Simulation summary

## pyridine adsorbed on AlN(10-10), with one NH2 on each top Al and one H on each top N, coverage 1.08 per nm², intact
ωB97M-V//r2SCAN+rVV10 results
remark: not checked against measurements
adsorbate binding energy E$_{b}$ (more negative = stronger binding): -0.49 eV

## chd adsorbed on Ir(100), chd: 1,3-cyclohexadiene
r2SCAN+rVV10//rev-vdW-DF2 results
remark: the same calculation in rev-vdW-DF2 missed its lab check
adsorption energy ΔE$_{ads}$ (exothermic negative): -3.40 eV
formation energy w.r.t. CH$_{4}$(g) + H$_{2}$(g): 4.00 eV